Simulation summary

With HSE, we obtain for gold incorporated on the aluminum sublattice in Al₇InN₈ (Cm, No. 8) (an ordered alloy, on the 4b site with 4 N neighbours at a mean 1.90 Å) (remark: a lower state may be missing) a most positive stable charge state of 1 e.
With RPBE//rev-vdW-DF2, we obtain for the reaction SiBr3Cl* → SiBr3* + Cl* on Si-terminated Mo3Si(110) (remark: DFT didn't follow the whole path; the reactant is unbound in this method, so this means little) a forward activation barrier from the adsorbed reactant of 0.30 eV.
With HSE06 on r2SCAN+rVV10 geometries, we obtain for V-doped polar orthorhombic (Pca2_1) HfO₂ with V on 12.5% of the cation sites and compensating vacancies on 3.12% of the cation sites (stress-free, one quasi-random Hf27V4O64 cell, uniform polarization reversal through the tetragonal structure) (remark: the tetragonal structure is distorted) a calculated VBM–CBM gap (at the transition state) of 3.26 eV.
With B3LYP-D4/C-PCM with 12 explicit outer waters, we obtain for aqueous [Ir(NH3)5(H2O)]⁴⁺ (octahedral, doublet) a mean length of the Ir–ammine bonds of 2.087 Å, a mean Ir–O(aqua) distance of 1.972 Å, a number of H-bonds donated by the solute to the outer waters of 16 and a number of hydrogen bonds accepted from outer-sphere water molecules of 0.00.
With a mean-field microkinetic model on r2SCAN+rVV10//rev-vdW-DF2 (worse than guessing on published processes), we obtain for thermal ALD of Mo on Mo(321) from Mo(N(CH3)2)4, then O3, then H2 (doses: 10 Pa for 2 s then 100 Pa for 10 s then 100 Pa for 10 s, with 5 s purges) (remark: this model missed its lab check; every site acts as a step edge in the model; the model has no sink for the precursor's carbon, so any that stays limits growth; no sign that the precursor is stable; saturation is unsure, as dense layers rebuild the surface) a T_max of the ALD window (temperature scan from 50 to 400 °C) of 400 °C.
Calculations on substitutional Cl on the O site in amorphous Ga-Zn-O (Ga:Zn = 1:2) (charge +1, as a chloride ion, with Cl bonded to Ga at 2.28 Å, Zn at 2.43 Å, Zn at 2.48 Å) with r²SCAN (remark: a learned potential made the glass) yield a largest harmonic vibrational wavenumber with only the defect atoms free to move of 286 cm⁻¹ and a Bader charge q_Bader of that Cl of -0.63 e.
With scalar-relativistic PBE0, we obtain for the H + Si system (two neutral atoms in free space) (lowest electronic state found, head-on collision, by centre-of-mass energy) (remark: not checked against measurements) a r_min(E = 1 eV) of 1.037 Å, a r_min(E = 3 eV) of 0.968 Å, a r_min(E = 10 eV) of 0.823 Å, a r_min(E = 30 eV) of 0.630 Å, a r_min(E = 100 eV) of 0.3839 Å and a r_min(E = 300 eV) of 0.2197 Å.
With r2SCAN ΔSCF on r2SCAN+rVV10 geometries, we obtain for an O atom (in Cl2HOSi; bonded to H and Si; donating an H bond to O) of the adsorbed product of the step O-SiCl3* + H2O → O-SiCl2(OH)* + HCl (earlier: SiCl4 binds at O-H and loses Cl as HCl) on amorphous SiO₂ with 4.1 OH groups/nm² (coverage 0.69 per nm²) (remark: not checked against measurements; one small patch, and a learned potential made the glass; the surface is metastable, as it has a lower form; the product may have lower forms) an EB(O 1s) − EB(O 1s of O bonded to 2 H in gas-phase H₂O) of -1.59 eV, an initial-state component of the O 1s binding energy shift with respect to O coordinated by 2 H atoms in gaseous H₂O of 0.58 eV and a final-state effect on the O 1s core-electron binding energy shift from O bonded to 2 H in gaseous H₂O of -2.17 eV.
Calculations on dissociative electron attachment to gas-phase NbOBr₃ yielding O⁻ and NbBr₃ with ωB97M-V//ωB97X-D3(BJ) (remark: not checked against measurements; unsure, as CCSD(T) disagrees) yield a thermochemical threshold at 0 K of 5.80 eV.
Calculations on GaMe3 adsorbed on Si0.5Ge0.5(100), with OH on each dimer's Si and H on its Ge, on alternate sides of the row (coverage 0.82 per nm², intact) with rev-vdW-DF2//r2SCAN+rVV10 (remark: not checked against measurements; one random arrangement of the alloy) yield an adsorption energy (negative if bound) of -0.85 eV.
Calculations on an O atom (neighbours Ga at 1.84 Å (which has 4 O), Ga at 1.90 Å (5 O), Ga at 1.91 Å (5 O)) in Ga₂O₃ in the amorphous phase (defect-free, quenched sample 1, 1 eV broadening, energy scale calibrated to ZnO's measured peak) with r2SCAN with half a core hole (remark: not checked against measurements; a learned potential made the glass) yield a X-ray absorption cross-section σ at O K-edge peak 1 of 3 of 1.14 Mb, a peak absorption cross section at the oxygen K edge (2nd peak out of 3) of 1.37 Mb and an O K-edge absorption cross section at the 3rd of 3 peaks of 0.89 Mb.
Calculations on H₂S on a Si(100)-(2×1) slab whose dimers each hold one OH and one H, with all OH on the same side of the row (coverage 0.85 per nm², intact) with RPBE-D3//r2SCAN+rVV10 (remark: not checked against measurements) yield an adsorption energy (negative if bound) of -0.39 eV.
With ωB97M-V/SMD//B3LYP-D4 with 12 explicit outer waters and a learned potential's vibrations, we obtain for the aqueous conversion of [Cu(C2H8N2)(H2O)]⁺ (T-shaped, singlet, ligand bound by 2 amine N) to [Cu(C2H8N2)(H2O)2]⁺ (tetrahedral, singlet, ligand bound by 2 amine N) (balanced by liquid water; ligand, in any protonation state: ethylenediamine) (remark: not checked against measurements; unsure by about 10 kJ/mol) a ΔG° at 25 °C of 2.0 kJ/mol.
Calculations on an O atom (bonded to 1 In, 1 Ga and 1 Zn at 1.92 to 2.07 Å) in a-InGaZnO₄ (cooling rate 270 K/ps) (defect-free, quenched sample 7) with r²SCAN (remark: such values missed their lab check; a learned potential made the glass; the sign means little, as η is near 1) yield a ¹⁷O QCC (C_Q) of -5.63 MHz and a quadrupolar asymmetry of 0.90.
With PBE0-D3(BJ)//ωB97X-D3(BJ), we obtain for the gas-phase reaction HfI4 + Si(NH2)4 → Hf(NHSi(NH2)3)I3 + HI (second reactant: a molecular model of an amino group; surface modeled: silicon nitride) (remark: not checked against measurements; the pair has a much lower bound form, so the molecule may stay on the site instead; the new group bends back onto the metal, which a surface may not allow) an enthalpy change of the reaction at 298 K of -20.6 kJ/mol.
Calculations on cyclo[CCCHCHCHCH]_ad → CCHCHCHCHC_ad on the (0001) surface of Ru with rev-vdW-DF2 yield a C–C separation in the transition state of the bond undergoing scission of 2.00 Å, a transition-state imaginary-mode wavenumber with immobile slab atoms, sign dropped of 383 cm⁻¹, a Q_ads^TS (Bader, net) of -0.69 e and a zero-point energy contribution to the forward activation barrier of -0.09 eV.
Calculations on N diffusion into the Si-terminated C54-TiSi₂(111) surface (axes a < b < c, the most weakly bound atom of an adsorbed layer of 4.4 N atoms/nm² (3 per cell), with the others left on the surface, from its most stable site on the surface to that up to 2.15 Å deep) with rev-vdW-DF2 (remark: not checked against measurements; the clean surface is partly reconstructed) yield an overall activation energy (no ZPE) of 1.45 eV, a ZPE correction to the activation energy of -0.03 eV and an attempt frequency ν0 (T = 300 °C) of 6.9e+12 s⁻¹.
Calculations on a carbon dangling bond back-bonded to three silicon atoms near the interface of SiO₂ on the polar basal faces of 4H-SiC (model #3) (0.7 Å into the 4H-SiC from interface 2, the C face, (000-1), of 4H-SiC against SiO2, total charge 0, reaction: C• + H2 → C-H + H) with r²SCAN (remark: one path at one site in one model; the same calculation in HSE06 missed its lab check) yield an Ea (forward) of 0.30 eV, a reverse barrier of 0.17 eV and a reaction energy of 0.13 eV.
Calculations on wurtzite AlN doped with 50% Er on the cation sites (stress-free, one quasi-random Al24Er24N48 cell) with r2SCAN+rVV10 (remark: this method missed its lab check) yield an ε∞,⊥ of 5.44 and an ε∞,∥ of 5.62.
With GGA-PBEsol, we obtain for the close-packed ledges of alternating A and B character on the (0001) surface plane of Co (P6₃/mmc, No. 194) (unreconstructed, one layer high, from the vicinal (01-14) surface with terraces 4.2 Å wide, mean of two alternating steps) (remark: the same calculation in r2SCAN+rVV10 missed its lab check) an E_step per period along the step of 475 meV and a step energy per unit length of 193.7 meV/Å.
Calculations on zirconium incorporated on the tin sublattice in rutile SnO₂ (P4₂/mnm, No. 136) (charge 0, atom: O with 2 Sn at 2.05 to 2.07 Å and 1 Zr at 2.09 Å, 2.1 Å from the defect) with HSE06 ΔSCF on r2SCAN geometries (remark: such values missed their lab check) yield a ΔEB(O 1s) relative to the perfect crystal of -0.18 eV.
With r2SCAN+rVV10//rev-vdW-DF2, we obtain for an adlayer of Al(CH₃) on the Al-terminated (110) surface of Al₃Ta (1.4 nm² cell) (remark: not checked against measurements; lies above a mixture of thinner and denser layers in rev-vdW-DF2) a mean formation energy per adsorbate at 2.9 per nm², against Al(s), CH₄(g) and H₂(g) of 0.36 eV and a mean formation energy per adsorbate at 4.3 per nm², against Al(s), CH₄(g) and H₂(g) of 0.26 eV.
Calculations on Ti(HN(CH3)2)(N(CH3)2)2Cp(NH) adsorbed on N/Ti-terminated TiN(100) with rev-vdW-DF2 yield a longest C–C bond in the adsorbed species of 1.43 Å and a Ti-C bond length of the adsorbed species of 2.64 Å.
With PBEsol at r2SCAN's lattice, we obtain for the carbon interstitial in β-Si₃N₄ (charge +2, Cs symmetry) (remark: the structure may be metastable in r2SCAN) an interatomic distance d_C–N from the defect C, averaged over 2 adjacent N atoms of 1.398 Å.
Calculations on the exchange reaction SiH₃N(CH₃)₂(g) + BCl₃(g) → SiH₂ClN(CH₃)₂(g) + BHCl₂(g) with r2SCAN-D4//ωB97X-D3(BJ) (remark: not checked against measurements) yield an enthalpy change of the reaction at 298 K of -38.2 kJ/mol.
With rev-vdW-DF2, we obtain for N₂H₄* → 2 NH₂* on acac-precovered Rh(111) (1.3 acac/nm²) (1.57 nm² cell, acac: acetylacetonate) (remark: this method missed its lab check on clean surfaces' barriers) a forward activation barrier from the adsorbed reactant of 0.50 eV and an activation energy of the reverse reaction from the separately adsorbed products of 1.62 eV.
With r²SCAN, we obtain for a free-standing 3.06 nm thick (001) film of NiSi (Pnma) (44 atomic layers, both faces Si-terminated and cut 0.59 Å above the next Ni layer, 300 K, current along [100]) (remark: not checked against measurements; a slightly lower magnetic state may exist) a ballistic conductance per unit width at E − EF = -0.2 eV of 19.1 G₀/nm, a ballistic conductance per unit width at E − EF = -0.1 eV of 20.9 G₀/nm, a ballistic conductance per unit width at E − EF = +0.1 eV of 22.0 G₀/nm and a ballistic conductance per unit width at E − EF = +0.2 eV of 24.5 G₀/nm.
With r2SCAN+rVV10, we obtain for the (314̄0) 180° domain wall in wurtzite ZnO (an IDB* with a kink every 3½ cells, whose step moves those kinks, at +4% biaxial strain across the polar axis) (remark: not checked against measurements) a domain wall energy of 143.5 mJ/m², a domain-wall sideways-motion barrier per unit area (entire wall advancing one step) of 31.2 mJ/m², a field for barrierless sideways motion of the domain wall as a whole at T = 0 K of 8.9 MV/cm and a polarization difference across the domain wall of 133.6 μC/cm2.
With r²SCAN, we obtain for a Zn atom (bonded to 4 O; 3.66 Å from the defect) at an O vacancy holding one H (charge -1; as H on metal; the missing O was bonded to 3 In; nearest metals In at 1.9 Å, In at 2.2 Å, In at 2.4 Å, In at 2.5 Å and Ga at 3.6 Å) in amorphous multicomponent oxide with In, Ga and Zn cations in a mole ratio of 5:1:6 (remark: such values missed their lab check; a learned potential made the glass; it may ionize in a larger cell; metals trap two of the electrons, and in HSE06 such forms are almost never as stable as charge +1; includes a lasting rearrangement of the glass) an electric quadrupole interaction constant C_Q(⁶⁷Zn) of 14.5 MHz and a quadrupolar asymmetry of 0.86.
With rev-vdW-DF2, we obtain for B in place of one Si atom 0.6 Å below the Co/Si-terminated CoSi(100) surface (remark: this method missed its lab check on pure metals) a segregation energy ΔE_seg referenced to a like site 4.4 Å beneath the surface (negative values favour this site) of 0.19 eV.
Calculations on pseudomorphic Ni on TiN(111), with a full layer of O in the places of the next N (1 monolayer) with r2SCAN+rVV10 (remark: an idealized termination) yield a surface work function of 4.65 eV, a shortest interfacial bond length to substrate O of 1.93 Å, an average Bader charge of the first-layer atoms of 0.24 e, a surface-layer spin moment per atom, magnitude, from Hirshfeld analysis of 1.13 Bohr magnetons and a surface d-band center vs. EF, top layer of -1.45 eV.
With LAK on r2SCAN geometries, we obtain for a Ga atom (bonded to 4 O; 3.42 Å from the defect) at an O vacancy holding two H (charge +2; as one H on metal and a hydroxyl; the missing O was bonded to 1 In, 1 Ga and 2 Zn; nearest metals Zn at 1.7 Å, Ga at 2.0 Å, Zn at 2.1 Å, In at 3.0 Å and Ga at 3.4 Å) in amorphous In-Ga-Zn oxide (In:Ga:Zn = 3:1:2) (remark: such values missed their lab check; a learned potential made the glass; includes a lasting rearrangement of the glass) a ⁷¹Ga quadrupole coupling constant (C_Q) of -14.2 MHz.